[r2SCAN ΔSCF on r2SCAN+rVV10 geometries] bare (111)-oriented copper surface, surface Cu atom (bonded to 9 Cu, and to I and In of the adsorbate; level with the adsorbate-free surface's top heavy atom) beside reacted InI3 (split into In (on Cu) and 3 × I (on Cu)), surface coverage 1.14 nm⁻² (remark: its lab check passed, but had no case like this; other products may be lower): core-level Cu 2p3/2 binding energy (from the Fermi level, calibrated to one measured line) = 932.82 eV, core-level Cu 2p3/2 binding-energy shift (relative to the substrate's own line) = 0.02 eV, initial-state part of the Cu 2p3/2 shift (relative to the substrate's own line) = -0.12 eV, final-state (screening) part of the Cu 2p3/2 shift (relative to the substrate's own line) = 0.14 eV